Simulation summary

crystal	symmetry	method	theoretical VBM–CBM gap [eV]
In₄SbAsP₂	I4̄2m	DFT-HSE06	0.67
anti-Ruddlesden-Popper Ca₄P₂O	-	DFT-HSE06	2.05
Li₅SbTe	P4/mmm	DFT-HSE06	1.19
BaBi₂S₄	R3̄m	DFT-HSE06	1.66
La₆WO₁₂	R3̄	DFT-r2SCAN	3.59
CaAgTlIn	Pnma	DFT-r2SCAN	0.00
CsLi₄AlAs₂S	Cmce	DFT-HSE06	2.08
Li3Al3SbAsTe2Br2	Pmm2	DD-RSH-CAM with spin-orbit coupling	2.26
Tl2MoO6	C2/c	DFT-HSE06	1.87
Mn2ZrO6	Pbcn	DFT-HSE06	3.06
KBiTe₂	Fd3̄m	DD-RSH-CAM with spin-orbit coupling	1.11
Ga₂₄NbB₇N₃₂	P1	DFT-HSE06	1.04